Simulation summary

PET-MAD-S 1.6 (machine-learned potential) gives CaTaN2 (R-3m) a G_Hill of 141.3 GPa, a Hill Young's modulus EH of 345.8 GPa, an elastic stiffness coefficient c11 of 424.7 GPa, an elastic stiffness coefficient c12 of 121.8 GPa, an elastic stiffness coefficient c13 of 100.0 GPa and an elastic stiffness coefficient c33 of 384.9 GPa.
DFT (PBEsol) gives monoclinic Sc₂ZnGeN₄ (Pm) a G_Hill of 49.66 GPa, a Hill Young's modulus EH of 133.6 GPa, an isotropic Poisson ratio (VRH) of 0.346, a longitudinal sound speed in the polycrystalline material of 6.766 km s⁻¹ and an aggregate shear-wave velocity VS of 3.286 km s⁻¹.
PET-OMat-S+D3(BJ) (machine-learned potential) gives triclinic AuSeCl (P-1) a G_Hill of 8.69 GPa, a Hill Young's modulus EH of 22.92 GPa and an isotropic Poisson ratio (VRH) of 0.320.
SevenNet-0 (machine-learned potential) predicts that hexagonal In₂Ni₃Ge (P6/mmm) has a G_Hill of 29.20 GPa, a Hill Young's modulus EH of 81.10 GPa, an elastic stiffness coefficient c11 of 172.0 GPa, an elastic stiffness coefficient c12 of 119.3 GPa, an elastic stiffness coefficient c13 of 84.82 GPa and an elastic stiffness coefficient c33 of 175.8 GPa.
PET-OMAD-S (machine-learned potential) gives dhcp Pd (P63/mmc) a G_Hill of 31.94 GPa, a Hill Young's modulus EH of 90.94 GPa, a total energy with respect to the face-centered cubic phase of 14.20 meV/atom, an isotropic Poisson ratio (VRH) of 0.424, a longitudinal sound speed in the polycrystalline material of 4.457 km s⁻¹ and an aggregate shear-wave velocity VS of 1.623 km s⁻¹. Experiment gives Pd (Fm-3m) a Poisson's ratio of 0.393 (polycrystal, static optical interferometry) and a transverse speed of sound of 1932 m/s (polycrystal, 293 K). Experiment gives Pd (fcc, Fm-3m) a shear modulus of 48 GPa (293 K), a Young's modulus of 112 GPa (298 K) and a longitudinal speed of sound of 4540 m/s (293 K).
DFT (PBEsol) gives rhombohedral ordered Cd₀.₄Zn₀.₆S₀.₂Te₀.₈ (R3m) a G_Hill of 18.34 GPa, a Hill Young's modulus EH of 48.77 GPa, an elastic stiffness coefficient c11 of 72.10 GPa, an elastic stiffness coefficient c12 of 33.98 GPa and an elastic stiffness coefficient c13 of 31.94 GPa.
PET-OMat-S (machine-learned potential) predicts that La2NiSn (R3m) has a G_Hill of 19.94 GPa, a Hill Young's modulus EH of 46.77 GPa, an elastic stiffness coefficient c11 of 77.14 GPa, an elastic stiffness coefficient c12 of 27.07 GPa, an elastic stiffness coefficient c13 of 8.89 GPa and an elastic stiffness coefficient c33 of 20.83 GPa.
SevenNet-0 (machine-learned potential) predicts that orthorhombic HfSc₂O₄ (Cmmm) has a G_Hill of 48.41 GPa, a Hill Young's modulus EH of 126.5 GPa, an isotropic Poisson ratio (VRH) of 0.306, a longitudinal sound speed in the polycrystalline material of 5.268 km s⁻¹, an aggregate shear-wave velocity VS of 2.785 km s⁻¹ and a θD^el of 398.0 K.
PET-MAD-S 1.6 (machine-learned potential) predicts that trigonal ScYCS (P-3m1) has a G_Hill of 80.92 GPa, a Hill Young's modulus EH of 193.2 GPa, an elastic stiffness coefficient c11 of 209.9 GPa, an elastic stiffness coefficient c12 of 49.05 GPa, an elastic stiffness coefficient c13 of 46.08 GPa and an elastic stiffness coefficient c33 of 247.5 GPa.
PET-MAD-S 1.6 (machine-learned potential) gives tetragonal AgPt₂Sc (I4/mmm) a G_Hill of 69.03 GPa, a Hill Young's modulus EH of 180.2 GPa, an elastic stiffness coefficient c11 of 215.0 GPa, an elastic stiffness coefficient c12 of 108.8 GPa, an elastic stiffness coefficient c13 of 125.9 GPa and an elastic stiffness coefficient c33 of 238.2 GPa.
PET-OMat-S (machine-learned potential) gives Zn2GaNO2 (Cmc21) a G_Hill of 55.76 GPa, a Hill Young's modulus EH of 147.1 GPa, an isotropic Poisson ratio (VRH) of 0.319, a longitudinal sound speed in the polycrystalline material of 6.134 km s⁻¹, an aggregate shear-wave velocity VS of 3.163 km s⁻¹ and a θD^el of 457.5 K.
PET-OMat-S+D3(BJ) (machine-learned potential) predicts that trigonal Bi₂SrBa₂ (P-3m1) has a G_Hill of 10.00 GPa, a Hill Young's modulus EH of 26.47 GPa, an elastic stiffness coefficient c11 of 39.50 GPa, an elastic stiffness coefficient c12 of 21.96 GPa, an elastic stiffness coefficient c13 of 16.93 GPa and an elastic stiffness coefficient c33 of 36.36 GPa.
DFT (PBEsol) predicts that rhombohedral Cu₅Pt₃ (R-3m) has a G_Hill of 71.35 GPa, a Hill Young's modulus EH of 192.6 GPa, an elastic stiffness coefficient c11 of 334.0 GPa, an elastic stiffness coefficient c12 of 168.3 GPa, an elastic stiffness coefficient c13 of 143.5 GPa and an elastic stiffness coefficient c33 of 340.0 GPa.
PET-OMat-S (machine-learned potential) predicts that monoclinic Be₂CsCl₅ (C2) has a G_Hill of 7.39 GPa, a Hill Young's modulus EH of 17.99 GPa, an isotropic Poisson ratio (VRH) of 0.216, a longitudinal sound speed in the polycrystalline material of 2.874 km s⁻¹, an aggregate shear-wave velocity VS of 1.729 km s⁻¹ and a θD^el of 188.5 K.
PET-OMat-S (machine-learned potential) gives rhombohedral RbSbTe₂ (R-3m) a G_Hill of 13.55 GPa, a Hill Young's modulus EH of 34.35 GPa, an elastic stiffness coefficient c11 of 45.27 GPa, an elastic stiffness coefficient c12 of 11.23 GPa, an elastic stiffness coefficient c13 of 17.32 GPa and an elastic stiffness coefficient c33 of 38.86 GPa.
DFT (PBEsol) gives triclinic AuSrF₅ (P-1) a G_Hill of 12.12 GPa, a Hill Young's modulus EH of 30.45 GPa, an isotropic Poisson ratio (VRH) of 0.256, a longitudinal sound speed in the polycrystalline material of 2.673 km s⁻¹ and an aggregate shear-wave velocity VS of 1.531 km s⁻¹.
MACE-MPA-0 (machine-learned potential) gives rhombohedral InPd₃Sr₂ (R-3m) a G_Hill of 24.33 GPa, a Hill Young's modulus EH of 64.04 GPa, an elastic stiffness coefficient c11 of 91.19 GPa, an elastic stiffness coefficient c12 of 28.90 GPa, an elastic stiffness coefficient c13 of 43.47 GPa and an elastic stiffness coefficient c33 of 117.1 GPa.
PET-MAD-S 1.6 (machine-learned potential) predicts that monoclinic Au₃Rb₂KCs₃Br₃ (Cm) has a G_Hill of 6.36 GPa, a Hill Young's modulus EH of 15.91 GPa, an isotropic Poisson ratio (VRH) of 0.252, a longitudinal sound speed in the polycrystalline material of 2.048 km s⁻¹, an aggregate shear-wave velocity VS of 1.180 km s⁻¹ and a θD^el of 110.8 K.
PET-OMat-S (machine-learned potential) predicts that hexagonal Ga₂Ir₃Sr (P6/mmm) has a G_Hill of 68.12 GPa, a Hill Young's modulus EH of 177.4 GPa, an elastic stiffness coefficient c11 of 223.1 GPa, an elastic stiffness coefficient c12 of 99.61 GPa, an elastic stiffness coefficient c13 of 110.6 GPa and an elastic stiffness coefficient c33 of 263.4 GPa.
CHGNet 0.3.0+D3(BJ) (machine-learned potential) predicts that monoclinic Nb₂HfSrO₈ (C2/m) (remark: doubtful: it relaxed to a cell whose proportions differ from the given one's by over 8%) has a G_Hill of 22.64 GPa, a Hill Young's modulus EH of 56.86 GPa, a maximum zone-centre vibrational frequency of the computational cell of 874.6 1/cm, an isotropic Poisson ratio (VRH) of 0.256, a longitudinal sound speed in the polycrystalline material of 3.739 km s⁻¹ and an aggregate shear-wave velocity VS of 2.142 km s⁻¹.
PET-OMat-S (machine-learned potential) gives cubic GaCoRuHf (F-43m) a G_Hill of 86.09 GPa, a Hill Young's modulus EH of 223.8 GPa, an elastic stiffness coefficient c11 of 295.2 GPa, an elastic stiffness coefficient c12 of 131.6 GPa, an elastic stiffness coefficient c44 of 89.09 GPa and an isotropic Poisson ratio (VRH) of 0.300.
Stillinger-Weber (force field) predicts that trigonal Zn₄HgCdS₆ (P3m1) has a G_Hill of 30.17 GPa, a Hill Young's modulus EH of 80.76 GPa, an elastic stiffness coefficient c11 of 131.5 GPa, an elastic stiffness coefficient c12 of 61.52 GPa, an elastic stiffness coefficient c13 of 59.02 GPa and an elastic stiffness coefficient c33 of 128.3 GPa.
DFT (PBEsol) gives cubic NbGaBa₂O₆ (Fm-3m) a G_Hill of 90.54 GPa, a Hill Young's modulus EH of 230.0 GPa, an isotropic Poisson ratio (VRH) of 0.270, a longitudinal sound speed in the polycrystalline material of 6.479 km s⁻¹ and an aggregate shear-wave velocity VS of 3.635 km s⁻¹.
PET-OMat-S (machine-learned potential) gives tetragonal InSc₈ (I4/mmm) a G_Hill of 23.86 GPa, a Hill Young's modulus EH of 62.48 GPa, an elastic stiffness coefficient c11 of 93.11 GPa, an elastic stiffness coefficient c12 of 24.94 GPa, an elastic stiffness coefficient c13 of 45.83 GPa and an elastic stiffness coefficient c33 of 71.34 GPa.
PET-OMat-S (machine-learned potential) gives orthorhombic Li₂CsSb (Pmmn) a G_Hill of 8.56 GPa, a Hill Young's modulus EH of 21.55 GPa, an isotropic Poisson ratio (VRH) of 0.259, a longitudinal sound speed in the polycrystalline material of 2.760 km s⁻¹, an aggregate shear-wave velocity VS of 1.573 km s⁻¹ and a θD^el of 163.5 K.
PET-OMat-S (machine-learned potential) predicts that triclinic ZnCuAgSiTe₃Se (P1) has a G_Hill of 19.54 GPa, a Hill Young's modulus EH of 51.51 GPa, a maximum zone-centre vibrational frequency of the computational cell of 331.7 1/cm, a mixing enthalpy with respect to I-4 AgCuZnSiSe₄ and I-4 AgCuZnSiTe₄ of 8.895 meV/atom, an isotropic Poisson ratio (VRH) of 0.318 and a longitudinal sound speed in the polycrystalline material of 3.653 km s⁻¹.
DFT (PBEsol) gives cubic TlAuYLi (F-43m) a G_Hill of 38.71 GPa, a Hill Young's modulus EH of 99.91 GPa, an elastic stiffness coefficient c11 of 107.4 GPa, an elastic stiffness coefficient c12 of 65.64 GPa, an elastic stiffness coefficient c44 of 58.45 GPa and an isotropic Poisson ratio (VRH) of 0.291.
DFT (PBEsol) gives tetragonal NbGaO₄ (I-4) a G_Hill of 16.72 GPa, a Hill Young's modulus EH of 45.72 GPa, an elastic stiffness coefficient c44 of 22.25 GPa, an aggregate shear-wave velocity VS of 2.579 km s⁻¹ and a θD^el of 296.1 K.
DFT (PBEsol) gives orthorhombic ZnSiPBi (I2₁2₁2₁) a G_Hill of 30.06 GPa, a Hill Young's modulus EH of 77.72 GPa, an isotropic Poisson ratio (VRH) of 0.292, a longitudinal sound speed in the polycrystalline material of 4.192 km s⁻¹, an aggregate shear-wave velocity VS of 2.270 km s⁻¹ and a θD^el of 262.5 K.
PET-OMat-S (machine-learned potential) gives Ru2Ni3Ag (P4/mmm) a G_Hill of 83.16 GPa, a Hill Young's modulus EH of 217.3 GPa, an elastic stiffness coefficient c11 of 328.9 GPa, an elastic stiffness coefficient c12 of 111.2 GPa, an elastic stiffness coefficient c13 of 146.7 GPa and an elastic stiffness coefficient c33 of 231.6 GPa.
PET-OMAD-S+D3(BJ) (machine-learned potential) predicts that cubic Sr₃AsBr₃ (Pm-3m) has a G_Hill of 20.19 GPa, a Hill Young's modulus EH of 50.88 GPa, an elastic stiffness coefficient c11 of 92.19 GPa, an elastic stiffness coefficient c12 of 6.99 GPa, an elastic stiffness coefficient c44 of 11.61 GPa and an isotropic Poisson ratio (VRH) of 0.260.
PET-MAD-S 1.6+D3(BJ) (machine-learned potential) gives monoclinic SnThK₂Se₄ (P2/m) a G_Hill of 23.51 GPa, a Hill Young's modulus EH of 57.52 GPa, an isotropic Poisson ratio (VRH) of 0.224, a longitudinal sound speed in the polycrystalline material of 3.614 km s⁻¹, an aggregate shear-wave velocity VS of 2.156 km s⁻¹ and a θD^el of 227.2 K.